formula  symmetry  case  theory  remark  result  experiment
3C-silicon carbide(110) surface  F-43m, cubic  6.2 Å film, hydrogen-capped  HSE  -  calculated energy band gap 3.4 eV  bulk SiC (3C, F-43m): band gap = 2.2 eV (bulk)
rhombohedral Sn2Au7Cs4  R-3m, rhombohedral  Li_Au defect (6-fold site), 1 in 14  GGA-PBE  -  N(E) within ~0.4 eV of E_F 0.245 states/eV per atom  -
trigonal ordered Cd0.5Zn0.5Se(11-20) surface  P3m1, trigonal  6.2 Å film  r²SCAN  -  surface energy σ 0.3 J/m^2  -
MoSeTe  R3m  sheet, 4 layers  PBE+D3(BJ)  -  mean nearest-neighbor separation 2.598 Å; out-of-plane distance between the outermost atoms 23.33 Å; average interlayer distance d 6.612 Å  -
monoclinic VP2O7  P21, monoclinic  -  r²SCAN  -  calculated energy band gap 0.6 eV  -
CoAl6  C2/m  -  GGA-PBE  -  shortest nearest-neighbor distance 2.667 Å  -
orthorhombic ordered W0.5Mo0.5Ge0.5Si1.5(010) surface  Amm2, orthorhombic  4.6 Å film  PET-OMat-S (machine-learned potential)  -  surface energy σ 1.9 J/m^2  -
orthorhombic Ga2Pt3Pd3  Fmmm, orthorhombic  -  MACE-MPA-0 (machine-learned potential)  doubtful: the cell and its end members may not have kept one structure  enthalpy of mixing ΔH_mix from the Pm-3m end members Pt3Ga and Pd3Ga -11.32 meV atom⁻¹  -
h-Al2Ti(010) surface  -  12.2 Å film  r²SCAN  -  work function Φ 4.3 eV  -
KSbSe2  P2/c  -  SCAN  doubtful: it includes the strain energy of another functional's geometry  E_f -0.8 eV/atom  -
trigonal PbCdPd4La2  P-3m1, trigonal  -  PET-MAD-S 1.6 (machine-learned potential)  -  stiffness matrix element C44 25.22 GPa  -
trigonal NbSi3C4  P3m1, trigonal  neutral Nb_i defect, 32-atom cell, from the pure elements  GGA-PBE  -  ΔE_f 4.5 eV  -
orthorhombic lead(II) oxide  Pmn21, orthorhombic  sheet, 4 layers  PBE+D3(BJ)  doubtful  harmonic average of the effective mass of holes over crystal directions 2.526 m_0  -
anatase titanium dioxide(110) surface  -  6.7 Å film  GGA-PBE  -  electron affinity 4.3 eV  TiO2 (anatase, I41/amd): electron affinity = 4.1 eV (conduction band minimum relative to vacuum)
tetragonal Al5Cu4Ir  P4/m, tetragonal  -  GGA-PBEsol  -  lattice parameter a 6.587 Å; cell length c 2.985 Å  -
H4MgCdO4  C2/m  -  PBE+D3(BJ)  -  average bond length from Cd to its 6 closest atoms 2.316 Å; average bond length from Mg to its 6 closest atoms 2.126 Å  -